First-principles data

## D019 Ti3In (P63/mmc), Si substituting for In, 1 in 6
vdW-DF results
average DOS within approximately ±0.4 eV of the Fermi level: 1.183 states/eV per atom

## CuAg₃Co₃ (R3m)
r2SCAN-L results
average DOS within approximately ±0.4 eV of the Fermi level: 0.664 states/eV per atom
spin polarization near E_F: -58.37 %
maximum site-projected spin moment: 1.831 μ_B

## Ga₂STe₂ (Imm2), (100) facet, 12.3 Å film
r2SCAN+SOC results
remark: doubtful: it includes the strain energy of another functional's geometry
surface energy σ: 0.34 J m⁻²

## TiTa2Mo (Immm)
DFT-HSE06 results
computed bandgap: 0.00 eV

## Sc₃Lu₅C₆ (P1)
r2SCAN-L results
remark: doubtful: it includes the strain energy of another functional's geometry
mixing energy relative to Sc₄C₃ and Lu₄C₃ in the I4̄3d structure: 10.71 meV atom⁻¹

## Ti3W2Zn (P4/mmm), (110) surface, 4.5 Å film
HSEsol results
computed bandgap: 0.00 eV

## Al₂AgLiS₄ (I4̄), substitutional P on the S site, 1 in 16
PET-OMat-S (machine-learned potential) results
ΔE_sub: 2.29 eV

## LiI (Fm-3m), (110) surface, 4.2 Å film
DFT-PBEsol results
ionization potential: 5.96 eV
experiment: LiI (Fm-3m): ionisation energy = 7.3 eV (photoemission threshold)

## In2AlNAs2 (P3m1), (11-20) surface, 3.9 Å film
DFT-HSE06 results
computed bandgap: 2.46 eV

## chalcopyrite silver aluminium selenide (I4̄2d), substitutional Ru on the Ag site, 1 in 10
r2SCAN+D3(BJ) results
net spin magnetic moment per cell: 3 μ_B
maximum site-projected spin moment: 2.234 μ_B

## Ag₂Au₆CaSr₃ (F222)
DFT-PBEsol results
average DOS within approximately ±0.4 eV of the Fermi level: 0.349 states/eV per atom

## Cu₃CoTi₄ (I4mm), (100) facet, 8.6 Å film
PET-OMat-S (machine-learned potential) results
surface energy σ: 1.73 J m⁻²

## NiYLa₂ (Pnma)
DFT-PBEsol results
bulk elastic modulus: 42 GPa

## MgP₄ (magnesium tetraphosphide) (P1̄), substitutional Pb on the P site (4-fold site), 1 in 24
DFT (LDA) results
computed HOMO-LUMO gap: 0.000 eV

## SrPdF6 (R-3m), S substituting for F, 1 in 24
PBEsol+DMFT results
largest local d moment surviving at long times in the paramagnet: 0.789 μ_B
largest instantaneous d-shell magnetic moment: 1.221 μ_B

## Zn₂CdMg₂Se₅ (R3m), (112̄0) facet, 6.2 Å film
DFT-r2SCAN results
electron affinity (EA): 3.46 eV

## Ti₂ZrHfN₄ (R3̄m), (112̄0) facet, 4.7 Å film
DFT-r2SCAN results
work function: 3.09 eV

## InAg₂Au₃ (P6̄m2)
DFT-r2SCAN results
formation energy: 0.01 eV per atom

## Zn₃RhLa₂ (Pmm2), substitutional Pt on the Rh site, 1 in 4
HISS results
average DOS within approximately ±0.4 eV of the Fermi level: 0.596 states/eV per atom

## NbZr₂Hf₂S₁₀ (P3m1), neutral vacancy on the S sublattice (site 1 of 10), 45-atom cell, from the pure elements
optB88-vdW results
remark: doubtful: it includes the strain energy of another functional's geometry
formation energy E_f: 3.81 eV

## Hf₈C₃N₂ (C2/m), substitutional B on the C site (site 2 of 2), 1 in 6
DFT-r2SCAN results
average DOS within approximately ±0.4 eV of the Fermi level: 0.371 states/eV per atom

## V₃Te₂ (I4/mmm), substitutional S on the Te site, 1 in 10
OFR2 results
remark: doubtful: it includes the strain energy of another functional's geometry
ΔE_sub: -1.29 eV

## In₆Au₁₂Pd (R3̄), (0001) facet, 8.0 Å film
DFT-PBEsol results
remark: doubtful
average DOS within approximately ±0.2 eV of the Fermi level: 0.276 states/eV per atom

## AlY₄Cl₅ (C2/m)
r2SCAN+D3(BJ)-ATM results
formation energy: -1.84 eV per atom

## M-gadolinium tantalate, substitutional Ti on the Gd site, 1 in 4
DFT-HSE06 results
remark: doubtful
computed widest band gap in the vicinity of the Fermi level: 2.732 eV

## Al2O3 (P21/c), (010) surface, 6.0 Å film
mBEEF results
ionization potential: 8.03 eV

## Zn₃Mg₃S₄Te₂ (P3m1), substitutional Se on the S site (site 2 of 4), 1 in 12
HSEsol results
computed widest band gap in the vicinity of the Fermi level: 1.048 eV
computed HOMO-LUMO gap: 1.048 eV

## Ta2Cr2O11 (R-3m), S substituting for O (site 3 of 3), 1 in 22
r2SCAN+rVV10 results
ΔE_sub: 2.32 eV

## GeS, Cu substituting for Ge in a sheet, 1 in 16
DFT-HSE06 results
remark: doubtful
electron affinity (EA): 6.13 eV

## calcium carbonate-IIIb (P1̄), neutral vacancy on the O sublattice (site 4 of 6), 40-atom cell
DD-r2SCANH results
computed widest band gap in the vicinity of the Fermi level: 6.954 eV
computed HOMO-LUMO gap: 6.954 eV

## GaRh₂Ta (P4/mmm), (110) facet, 8.1 Å film
DFT (LDA) results
average DOS within approximately ±0.2 eV of the Fermi level: 0.751 states/eV per atom

## Au₄Sr₅Ge (P4/mmm), (101) facet, 11.0 Å film
DFT-PBEsol results
surface energy σ: 0.81 J m⁻²